Cd2Zn4S3Te3 in Cm, +3% biaxial strain in the (001) plane, other dimensions held / DFT (r2SCAN) / electron band mass 0.13 mₑ
Ge4SSe2Te in Pm, +4.5% uniaxial strain along [001] / DFT-PBEsol / electron band mass 0.27 mₑ
KAlSiO4 in P31c, -3% biaxial strain in the (0001) plane / DFT-PBEsol / electron band mass 0.48 mₑ
AlB3N4 in P-6m2 / DFT (LDA) / electron band mass 0.79 mₑ